Cu(111) (clean surface), surface Cu atom (bonded to 9 Cu, and to Cl and Mo of the adsorbate; 0.1 Å above the adsorbate-free surface's top heavy atom) beside intact adsorbed MoO2Cl2, adsorbate coverage of 1.14 per nm² by PBEsol ΔSCF on r2SCAN+rVV10 geometries (remark: its lab check passed, but had no case like this; partly dissociated, with a bond stretched by over 18%; at best metastable, as a reacted form is lower) → E_B(Cu 2p3/2) (E_F = 0, calibrated to one experimental line) 932.59 eV, Cu 2p3/2 chemical shift referenced to the substrate's own Cu 2p3/2 line -0.22 eV